According to HSE06, Sn vacancy in BaCu2SnS4 (space group P3121) has a charge-state transition level (+/2+) referenced to the VBM of 0.02 eV and a charge-state transition level (+/2+) under the CBM of 1.58 eV.
At the HSE06 level, the Mg_In defect in YInF6 (space group #225) (remark: further charges may be stable) shows a charge-state transition level (-/0) referenced to the VBM of 1.26 eV and a charge-state transition level (-/0) under the CBM of 7.04 eV.
According to r²SCAN+rVV10 with HSE06 band edges, the Al_i defect in dehydroxylated pyrophyllite (Al2Si4O11) has a charge-state transition level (2+/3+) referenced to the VBM of 1.59 eV, a charge-state transition level (2+/3+) under the CBM of 4.52 eV, a charge-state transition level (+/2+) referenced to the VBM of 1.93 eV, a charge-state transition level (+/2+) under the CBM of 4.19 eV, a charge-state transition level (0/+) referenced to the VBM of 4.99 eV and a charge-state transition level (0/+) under the CBM of 1.13 eV.
According to r²SCAN+rVV10 with HSE06 band edges, the F_Se defect in Cu2CdGeTe2Se2 (space group #42) has a charge-state transition level (-/+) referenced to the VBM of 0.43 eV and a charge-state transition level (-/+) under the CBM of 0.18 eV.